Simulation summary

At the MACE-MPA-0 (machine-learned potential) level, VCu₃ [P6₃/mmc] (same cell size and shape as VPd₃) shows a single-crystal elastic constant C44 of 28.71 GPa, a Poisson's ratio (Hill) of 0.244, an isotropic aggregate VP of 3.727 km s⁻¹, a transverse sound velocity vt of the polycrystalline aggregate of 2.168 km s⁻¹ and an elastic-constant Debye temperature TD of 291.4 K.
At the B3PW91 level, SrMoS₄ [I4₁/amd] shows a calculated smallest direct gap of 2.304 eV.
At the AM05 level, ZrTaCr₂C₄ [R3̄m] shows a magnetization M of 0.32 μB per atom.
At the SevenNet-0 (machine-learned potential) level, PbCuF₄ [C2/m] shows a lowest zone-center optical phonon frequency (negative if imaginary) of 77.98 cm^-1.
At the PBEsol+D3(BJ) level, Zn₃HgSe₄ [Fmm2] (ordered, space group Aem2) (remark: doubtful: it includes the strain energy of another functional's geometry) shows a configurational energy (Pmm2 ordering taken as zero) of -2.190 meV/atom.
At the HSE level, Ba₄Sr₃MgGe₄ [Pm] ((001)-plane biaxial strain: +2.25%, cell clamped out of plane) shows a calculated band gap of 0.50 eV.
According to HSE, Pb₂CdSSe₂ [I4mm] (biaxially strained by -1.6% in the (001) plane) (remark: doubtful) has a calculated band gap of 0.24 eV.
According to TASK, C8H12O4 [P-1] (at 2 GPa) has a calculated smallest direct gap of 3.969 eV.
At the r²SCAN level, AuAgCu₂In [R3m] shows a formation energy of 0.12 eV/atom.
At the GGA-PBEsol level, Ge2Mg2STe3 [P4/mmm] shows a calculated band gap of 0.00 eV.
At the GGA-PBEsol level, CaLaY2Te4 [P2/m] shows a cell volume per atom of 29.8 Å³ per atom.
At the rev-vdW-DF2 level, Sb₂AsO₂ [C2/m] shows a cell volume per atom of 19.9 Å³ per atom.
At the PBEsol+D3(BJ) level, Cu7Au [P-6m2] (remark: doubtful: it includes the strain energy of another functional's geometry) shows a formation energy of 0.03 eV/atom.
At the PET-MAD-S 1.6 (machine-learned potential) level, MgSiCl₆ [R3̄] shows a single-crystal elastic constant C44 of 30.20 GPa, a Poisson's ratio (Hill) of 0.202, an isotropic aggregate VP of 5.241 km s⁻¹, a transverse sound velocity vt of the polycrystalline aggregate of 3.202 km s⁻¹ and an elastic-constant Debye temperature TD of 381.1 K.
At the GGA-PBEsol level, NaLiRaSnS₄ [I4̄] shows a cell volume per atom of 25.1 Å³ per atom.
At the mTASK level, SnF₄ (tin tetrafluoride) [C2/c] (P = 3 GPa) shows an effective mass of electrons of 0.62 m₀.